First-principles data

Calculations on monoclinic InAlS2 [C2] with DFT (PBEsol) yield a hole effective mass (harmonic mean over directions) of 1.185 m_0, a modulus of rigidity (Hill average) of 8.12 GPa, a modulus of elasticity (Hill average) of 18.42 GPa, a Poisson's ratio (Hill) of 0.135 and a longitudinal wave velocity of the polycrystalline aggregate of 2.397 km/s. With rVV10, we obtain for a 2D sheet of monoclinic MoSn4S10 [C2/m] (2 ML) a cleavage energy of 0.37 J/m². With optB86b-vdW, we obtain for a (110)-oriented tetragonal Hf2VPt surface [P4/mmm] (film 6.9 angstroms in thickness) a magnetic moment of 0.58 Bohr magnetons per atom. With HSE06 hybrid DFT, we obtain for a neutral nickel-on-gallium antisite defect (Ni_Ga) in cubic Fe6NiGaN2 [Fm-3m] (supercell of 40 atoms) (remark: doubtful: the cells may be in different spin or electronic states, so their differences needn't come from the stated change) an electronic DOS in a window of about ±0.4 eV centered on the Fermi energy of 0.244 states/eV per atom, a DOS spin polarization near EF of -66.21 %, a total magnetization of the cell of 69.66 μ_B and a max. atomic spin moment ms of 2.912 μ_B. With DFT (PBEsol), we obtain for a (001)-oriented monoclinic Ta2WGe3Si3 surface [C2] (film 6.6 angstroms in thickness) a vacuum work function of 4.19 eV. Calculations on a (11-20)-oriented hexagonal V4N2PAs surface [P-6m2] (film 7.5 angstroms in thickness) with r2SCAN+SOC yield a vacuum work function of 4.67 eV. Calculations on tetragonal La2AsSe [I41/amd] with DFT (PBEsol) yield an electronic DOS in a window of about ±0.2 eV centered on the Fermi energy of 0.402 states/eV per atom, a modulus of rigidity (Hill average) of 41.29 GPa, a modulus of elasticity (Hill average) of 104.7 GPa, an elastic constant C11 of 186.9 GPa, an elastic constant C12 of 19.91 GPa and an elastic constant C13 of 20.11 GPa. With PET-OMat-S (machine-learned potential), we obtain for a neutral molybdenum vacancy (V_Mo) in tetragonal NbW6Mo [P4/mmm] (32-site supercell, all Δμ = 0 relative to the elemental phases) an E_f of 3.71 eV.